DFT results

| formula | symmetry | functional | atomic volume [A^3/atom] |
|---|---|---|---|
| Ca3Ga4Al2 | C2/m | GGA-PBEsol | 21.5 |
| Ba4MgIn | P4/mmm | SevenNet-l3i5 (machine-learned potential) | 54.4 |